Simulation summary

intermediate of the gas-phase oxidative addition Ru(Me-amd)2(CO) + HI → RuH(Me-amd)2I(CO), singlet, with both the old and the new bonds; Me-amd: N,N'-dimethylacetamidinate
functional: PW6B95-D3(BJ)//ωB97X-D3(BJ)
remark: not checked against measurements
enthalpy at 298 K relative to the separated reactants: -78.7 kJ/mol